Within PBEsol on rescaled r2SCAN geometries, Br at a vacancy trap on the Ta sublattice of hexagonal tantalum mononitride (P-62m, hexagonal) (symmetry-distinct Ta site of lowest energy, 6 Br–N and 1 Br–Ta contacts) (remark: not checked against measurements; the small cell strains the interstitial, raising its energy; includes the vacancy's move to another kind of site) is found to have a ZPE-uncorrected E_bind(Br_i–vacancy) with attraction taken as positive of 5.27 eV and an E_b(Br–vacancy) for interstitial Br (positive = bound, incl. r²SCAN ZPE) of 5.29 eV. Within RPBE on rescaled r2SCAN geometries, Br at a vacancy trap on the Si sublattice of cubic trimolybdenum silicide (Pm-3n, cubic) (Br coordinated by 12 Mo) (remark: not checked against measurements; the small cell strains the interstitial, raising its energy) is found to have a ZPE-uncorrected E_bind(Br_i–vacancy) with attraction taken as positive of 7.69 eV and an E_b(Br–vacancy) for interstitial Br (positive = bound, incl. r²SCAN ZPE) of 7.72 eV. Within RPBE on rescaled r2SCAN geometries, Br at a vacancy trap on the Si sublattice of cubic cobalt monosilicide (P213, cubic) (Br with 7 Co and 6 Si neighbors) (remark: not checked against measurements; the small cell strains the interstitial, raising its energy) is found to have a ZPE-uncorrected E_bind(Br_i–vacancy) with attraction taken as positive of 7.40 eV and an E_b(Br–vacancy) for interstitial Br (positive = bound, incl. r²SCAN ZPE) of 7.41 eV.